Simulation summary

We ran r2SCAN meta-GGA on Al6 As1 N1 P4 (P3m1) and found that its density is 2.717 g/cm^3, its mean nearest-neighbour (NN) spacing is 2.257 angstrom, its cell parameter a is 3.775 angstrom, its unit-cell parameter c is 18.55 angstrom and its Al-site bond distance averaged over the first neighbor shell is 2.313 angstrom.